Calculated properties

TaNbP2O10 (P4mm) | DFT (PBEsol) | mean atomic volume 12 Å³/atom
SrCaPb2Ti4O12 (I4/mmm) | rVV10 (remark: doubtful) | electron effective mass m* 0.64 m_e
β-gallium(II) sulfide, 2D sheet, 2-layer slab | HSE06@PBE | EA 3.6 eV
WSSe (P-3m1), 2D sheet, 4-layer slab | PBE+D3(BJ) | nearest-neighbor distance averaged over all atoms 2.454 Å | vertical distance between the top and bottom atoms 22.07 Å | average interlayer spacing 6.289 Å
h-magnesium oxide (11-20) (P63/mmc), slab thickness = 5.2 Å | LAK | valence band maximum below the vacuum level 5.7 eV; vs experiment: MgO (Fm-3m): ionisation energy = 6.7 eV (MIES)
CuCrBr4 (P2/m), S substituting for Br (next to 1 Cr and 2 Cu), 1 in 16 | rVV10 | unit cell dimension a 5.996 Å | b lattice parameter 3.698 Å | cell parameter along the c axis 6.671 Å | ⟨d_NN⟩ (dopant site, 3-fold coordination) 2.267 Å | change in cell volume per atom -0.909 %
Ti2CTe2 (I4/mmm), 2D sheet, 2-layer slab | r²SCAN+rVV10 | calculated electronic band gap 0.0 eV
PtCu5 (10-10) (P-3m1), slab thickness = 6.8 Å | r2SCAN meta-GGA | WF 4.7 eV
GeSi3 (R-3) | r2SCAN meta-GGA | unit cell dimension a 9.550 Å | cell parameter along the c axis 5.705 Å | density ρ 3.469 g/cm^3 | nearest-neighbor distance averaged over all atoms 2.361 Å | mean nearest-neighbour (NN) distance of germanium for a coordination number of 4 2.454 Å
Ge2SiN4 (P21/m), Bi_Ge (site 2 of 2), substituted fraction x = 1/8 | PBEsol+D3(BJ) (remark: doubtful: it includes the strain energy of another functional's geometry) | substitution energy 5.3 eV
CaAl2Si2, (11-20)-oriented slab, slab thickness of about 8 Å | DFT (PBEsol) | EA 3.6 eV
ThTi2O6 (C2/m), (010) surface, 5.7 Å film | DFT (PBEsol) | surface energy σ 1.0 J/m²
zinc metasilicate (C2/m) | DFT (PBEsol) (remark: doubtful) | harmonic mean of the directional hole effective masses 1.160 m_e
GaAl4P5 (I-4) | GFN1-xTB (tight binding) | Debye temperature from elastic constants 447.4 K
Bi3SbSe3Te3 (Cm), 2D sheet, 1L | r²SCAN+D3(BJ) | heat of formation -0.2 eV per atom
TiSnTe4 (P3m1), In substituting for Sn, 1 in 4 | PBE+D3(BJ) | unit cell dimension a 3.913 Å | cell parameter along the c axis 12.82 Å | ⟨d_NN⟩ (dopant site, 6-fold coordination) 2.916 Å | change in cell volume per atom -0.474 %
NbWS2Te2 (P3m1), I substituting for Te (next to 3 W), 1 in 8 | PBE+D3(BJ) | unit cell dimension a 3.395 Å | cell parameter along the c axis 12.76 Å | change in cell volume per atom -0.775 %
BeFeNiSi (110) (F-43m), slab thickness = 5.7 Å | PET-OMat-S (machine-learned potential) | surface energy σ 2.0 J/m²
Na4SSe (101) (P4/mmm), slab thickness = 11.5 Å | PBE+D3(BJ) | valence band maximum below the vacuum level 4.0 eV
zinc silicon nitride (11-20) (P3m1), slab thickness = 7.7 Å | DFT (PBE) | EA 4.1 eV
CoNiZr2O6 (R3) | DFT (PBEsol) | mean atomic volume 11 Å³/atom
Ni2TlS2 (I4/mmm) | SevenNet-l3i5 (machine-learned potential) | heat of formation -0.3 eV per atom
silver aluminum telluride (11-20) (R-3m), slab thickness = 6.1 Å | DFT (PBE) | surface energy σ 0.4 J/m²
Cd4HgS5 (11-20) (R3m), slab thickness = 8.3 Å | r2SCAN meta-GGA | calculated minimum direct band gap 1.788 eV